orthorhombic ZrNbTi2O8 in C222 by DFT (PBE) → E_f -3.0 eV atom⁻¹
monoclinic Na2Li3VO5 in C2/c by PBE+U → E_f -2.2 eV atom⁻¹
Pt2Pd2GeSi in Cm by SevenNet-l3i5 (machine-learned potential) (remark: doubtful) → E_f -0.6 eV atom⁻¹
P2Pb2O7 in Fd-3m by r2SCAN meta-GGA → E_f -1.2 eV atom⁻¹
orthorhombic Ni2AgIn3 in Cmmm by PET-OMat-S (machine-learned potential) → E_f -0.1 eV atom⁻¹
tetragonal NbWO5 in I4mm by DFT (PBEsol) → E_f -2.3 eV atom⁻¹
orthorhombic ZrIrCo5Ge6 in Cmm2 by DFT (PBE) (remark: doubtful: it includes the strain energy of another functional's geometry) → E_f -0.3 eV atom⁻¹
beta-InSe in P6_3/mmc by PBEsol+D3(BJ) → E_f -0.4 eV atom⁻¹; vs experimental value: InSe (phase not stated): formation enthalpy -118 kJ/mol (298.15 K)